Calculations on Ta at an interstitial site (Taᵢ) in diamond cubic silicon (charge +1, spin 1, about C3v symmetry, nucleus: Si with 4 Si at 2.34 to 2.35 Å, 4.54 Å from the atom with the most spin, mean of 6 alike) with PBEsol on HSE06 geometries (remark: the ground state is unsure; sensitive to the k-mesh) yield a net spin on the atom (in its Voronoi cell) of 0.007 electrons. With r2SCAN on HSE06 geometries, we obtain for Cl replacing C (Cl(C)) in 4H-silicon carbide (4H polytype, charge +2, spin 1/2, on the hexagonal site of C, about Cs symmetry, nucleus: C with 4 Si at 1.83 to 1.90 Å, 1.83 Å from the atom with the most spin, mean of 2 alike) a net spin on the atom (in its Voronoi cell) of 0.026 electrons.